Calculated properties

Q: What does the study of a defect in DD-RSH-CAM (with r2SCAN+rVV10's lattice and size correction) give for As on the Ga site in luzonite-type InGa$_3$As$_4$?
A: The depth of the defect donor level below the conduction band edge (DD-RSH-CAM functional) is 0.32 eV and the distance of the deepest charge transition level from the closer band edge, calculated with DD-RSH-CAM is 0.49 eV.

Q: What does band alignment (HSE06, as a correction to r2SCAN+rVV10) give for a (0001)-oriented surface of bismuth tin selenide Bi$_2$SnSe$_4$ (space group #166)?
A: The barrier height min(Φ$_e$, Φ$_h$) from InP at the HSE06 level is -0.83 eV, the HSE06 hole injection barrier from InP at the lowest-energy surface is -0.02 eV and the HSE06 CBO vs. InP at the lowest-energy facet is -0.83 eV.

Task: estimate the DFT (r2SCAN) result for the BaMg$_6$O(AsO$_4$)$_4$(11$\bar{2}$0) surface (space group #166).
Answer: surface energy σ 0.48 J m⁻²

Q: What does DFT (r2SCAN) give for FeSi-type ruthenium monosilicide?
A: The formation energy per atom is -0.66 eV/atom.
When RuSi (phase not stated) is measured, the formation enthalpy is -67 kJ/mol (298 K).